First-principles data

| Formula | System | Theory | Remark | Result |
|---|---|---|---|---|
| reaction Ru(acac)* → Ru(CH3C(O)CHC(CH2)O)* + H* on Ru(10-11) | acac: acetylacetonate | rev-vdW-DF2 | close to its periodic image, so may depend on the cell's size; the barrier may be too low, as DFT didn't follow the whole path | transition-state C–H bond length for the bond being broken 1.50 Å; magnitude of the TS imaginary frequency with the slab atoms held fixed 861 cm-1; total net Bader charge of the adsorbed species in the TS geometry -0.72 e; zero-point energy correction to the forward activation energy -0.14 eV |
| CH3CH2CH2(ads) → CH3CH2CH(ads) + H(ads) on the Ir(211) surface | - | rev-vdW-DF2 | - | transition-state C–H bond length for the bond being broken 1.55 Å; magnitude of the TS imaginary frequency with the slab atoms held fixed 729 cm-1; total net Bader charge of the adsorbed species in the TS geometry -0.12 e; zero-point energy correction to the forward activation energy -0.09 eV |
| the reaction Mo(C6H6)2* → Mo(cyclo[CCHCHCHCHCH])(C6H6)* + H* on Mo(110) | - | rev-vdW-DF2 | - | transition-state C–H bond length for the bond being broken 1.67 Å; magnitude of the TS imaginary frequency with the slab atoms held fixed 1028 cm-1; total net Bader charge of the adsorbed species in the TS geometry -0.85 e; zero-point energy correction to the forward activation energy -0.17 eV |
| CH2CHCH* + O* → CHCHCH* + OH* step on the (0001) surface of Co | - | rev-vdW-DF2 | - | transition-state C–H bond length for the bond being broken 1.48 Å; transition-state H–O distance for the bond being formed 1.27 Å; magnitude of the TS imaginary frequency with the slab atoms held fixed 1541 cm-1; total net Bader charge of the adsorbed species in the TS geometry -1.48 e; zero-point energy correction to the forward activation energy -0.12 eV |
| CH3CH2I(ads) → CH2CH2I(ads) + H(ads) on the Ni(111) surface | - | rev-vdW-DF2 | further bonds break past the saddle | transition-state C–H bond length for the bond being broken 1.56 Å; magnitude of the TS imaginary frequency with the slab atoms held fixed 933 cm-1; total net Bader charge of the adsorbed species in the TS geometry -0.06 e; zero-point energy correction to the forward activation energy -0.19 eV |
| reaction Ti(CH3CH(CH3)O)2* → Ti(CH3CH(CH3)O)(CH3C(CH3)O)* + H* on Si-terminated C54-TiSi2(111) | - | rev-vdW-DF2 | the barrier may be too low, as DFT didn't follow the whole path | transition-state C–H bond length for the bond being broken 1.92 Å; magnitude of the TS imaginary frequency with the slab atoms held fixed 343 cm-1; total net Bader charge of the adsorbed species in the TS geometry 0.43 e; zero-point energy correction to the forward activation energy -0.22 eV |
| reaction Rh(acac)3* → Rh(CH3C(O)CHC(CH2)O)(acac)2* + H* on Rh(111) precovered with 2.5 CH3 per nm² | 1.57 nm² cell, acac: acetylacetonate | rev-vdW-DF2 | the search may have missed a lower arrangement of the layer | transition-state C–H bond length for the bond being broken 1.41 Å; magnitude of the TS imaginary frequency with the slab atoms held fixed 677 cm-1; total net Bader charge of the adsorbed species in the TS geometry -0.50 e; zero-point energy correction to the forward activation energy -0.14 eV |